When orthorhombic WRuCoAl [Pmmm] is calculated with r2SCAN, the formation enthalpy is -0.24 eV per atom.